Calculated properties

| compound | symmetry | functional | remark | result |
|---|---|---|---|---|
| (100) cubic Hf$_4$C$_3$N surface | Pm-3m, #221 | r²SCAN | on the HfC side of (100), N next to Hf, H to C | r2SCAN dissociative adsorption energy of NH$_3$ (adjacent fragments) -0.62 eV |
| orthorhombic BiSbO$_3$ | Pnma, #62 | r2SCAN+rVV10 | - | calculated minimum vertical gap between the valence and conduction bands 2.81 eV |
| Rb2V3O8 | P4bm | r2SCAN+U | - | cell volume per atom 17.4 Å3/atom |
| monoclinic CsGaTeS | C2/m, #12 | r²SCAN | - | mass density 4.02 g/cc; energy relative to the most stable decomposition products 27 meV per atom; atomisation energy per atom 3.24 eV atom⁻¹ |
| (100) cubic manganese arsenide surface | Fm-3m, #225 | r²SCAN | - | work function φ 4.66 eV |
| tetragonal CsNa$_2$Ba$_2$H$_7$ (cesium sodium barium hydride) | I4/mmm, #139 | HSEsol | - | cell volume per atom 18.3 Å3/atom |
| monoclinic AgBeAlSe$_3$ (silver beryllium aluminum selenide) | P2$_1$, #4 | HSE06 | - | calculated minimum vertical gap between the valence and conduction bands 3.14 eV |
| (103) tetragonal intermetallic Fe$_4$Co surface | I4/mmm, #139 | r²SCAN | - | surface energy γ 2.71 J/m2 |